HfAuCu4 (F-43m), at 2 GPa
functional: hybrid DFT (HSE06)
theoretical electronic band gap: 0.00 eV

ordered In0.2Ga0.6Al0.2As0.4Sb0.6 (Cm), at 4.5 GPa
functional: hybrid DFT (HSE06)
lattice constant a: 13.78 Å
unit cell dimension b: 4.170 Å
cell length c: 10.26 Å
crystallographic density D_x: 5.598 g/cc
mean nearest-neighbour (NN) spacing: 2.509 Å
minimum first-shell distance around In: 2.717 Å

hafnium titanium niobium nitride Hf2Ti3NbN6 (P-6m2)
functional: DFT (PBEsol)
ΔH_f: -1.71 eV/atom

titanium nitride Ti3N (Cmmm)
functional: WC
theoretical electronic band gap: 0.00 eV